Computed values

We ran r²SCAN+rVV10 on a top Li atom (originally bonded to 5 F) carrying 1 N2H4 on LiF(100) (surface area of 1.18 nm² per cell) and found that its Bader charge of the Li atom is 0.92 e, its total Bader charge of the ligands is 0.01 e, its outward displacement of the Li atom is 0.19 Å, its length of the Li atom's shortest bond to the surface is 1.99 Å and its number of the Li atom's remaining bonds to the surface is 5. We ran r²SCAN+rVV10 on Li at an interstitial site (Li_i) in Al4Sb3As [#215] (ordered phase of the alloy) and found that its Bader charge of the Li atom (defect charge +1) is 0.88 e. When a substitutional Li impurity at the Hf site (LiHf) in HZO [#4] (ordered phase of the alloy) is calculated with r²SCAN, the Bader charge of the Li atom (defect charge +1) is 0.91 e, the Bader charge of the Li atom (defect charge 0) is 0.91 e, the Bader charge of the Li atom (defect charge -1) is 0.91 e and the Bader charge of the Li atom (defect charge -3) is 0.92 e.